Computed values

- CoV6Se2 (space group P-62m), on the lattice of Ti6CoSe2: AM05 total magnetic moment per atom 0.04 Bohr magnetons per atom
- CoB (cobalt monoboride) (space group Cmcm): DFT (r2SCAN) near-Fermi-level density of states (DOS, window half-width ≈ 0.2 eV) 0.325 states/eV per atom, mean magnitude of the group velocity on the Fermi surface 3.295 10⁵ m/s, direction-averaged ωp 3.657 eV, direction-averaged ρλ 13.39 10⁻¹⁶ Ω m²
- Ga2InAs3 (space group I-4m2): GW (G0W0@HSE06) calculated smallest direct gap 1.144 eV
- GeSi5 (space group C2/m): DFT (PBEsol) heat of formation 0.01 eV per atom
- Sb4Se3 (space group Pnma), at 0.5 GPa: r2SCAN+D3(BJ) atomic volume 31.5 Å³ per atom
- AgScSrTe3 (space group Cmcm): hybrid DFT (HSE06) (remark: without LO-TO splitting) highest-frequency Γ mode without LO–TO splitting 217 cm^-1
- InS (indium(II) sulfide) (space group Pnnm), +1% biaxial strain in the (100) plane, other dimensions held: optB88-vdW energy relative to the unstrained structure 1.703 meV atom⁻¹, half-trace of the in-plane stress tensor (compression negative) 1.054 GPa
- TiRuPt (space group P63/mmc): hybrid DFT (HSE06) (remark: doubtful: it includes the strain energy of another functional's geometry) heat of formation -0.78 eV per atom
- InCu2BSe4 (space group I-4): SG4 (remark: doubtful) average high-frequency dielectric constant 11.38, direction-averaged n(0) 3.373
- RhIr (space group P-3m1): vdW-DF3-opt1 near-Fermi-level density of states (DOS, window half-width ≈ 0.2 eV) 1.411 states/eV per atom, mean magnitude of the group velocity on the Fermi surface 4.334 10⁵ m/s
- BaPtNi (space group Imma): DFT (r2SCAN) near-Fermi-level density of states (DOS, window half-width ≈ 0.4 eV) 0.525 states/eV per atom, highest phonon frequency at q = 0 for the cell used in the calculation 158.7 cm^-1
- Sc2Si3Ge (space group R-3m): MACE-MPA-0 (machine-learned potential) (remark: doubtful: the cell is unstable against strain in DFT) shear modulus (VRH average) 26.49 GPa, VRH Young's modulus 71.30 GPa, c11 136.5 GPa, c12 68.91 GPa, c13 62.46 GPa, c33 75.38 GPa